DFT results

Crystal & Case & Theory & Remark & Size of its energy difference between the two domains [eV] \\
\hline
missing O atom at the (100) 180° domain wall of ferroelectric orthorhombic Hf$_{0.5}$Zr$_{0.5}$O$_{2}$ (space group Pca2₁) & with the tetragonal pattern reversed and the polar layers in register, cations ordered in planes that alternate along c, charge +2, defect at (0.25, 0.25, 0.25) of the non-polar parent's cell, 4-fold O site, one defect per 51 Å² of wall & r2SCAN on r2SCAN+rVV10 geometries & not checked against measurements; uncorrected for its images' field, which can attract the wall & 0.062 \\
lanthanum replacing hafnium paired with a vacancy of oxygen at the 180-degree domain wall on (100) in polar orthorhombic (Pca21) HfO$_{2}$ & with the tetragonal pattern reversed and the polar layers in register, charge +1, defect at (0, 0, 0) and (-0.25, -0.25, -0.25) of the non-polar parent's cell, 3-fold O site, one defect per 51 Å² of wall & r2SCAN on r2SCAN+rVV10 geometries & not checked against measurements; the defect changes its form as the wall passes; uncorrected for its images' field, which can attract the wall & 1.541 \\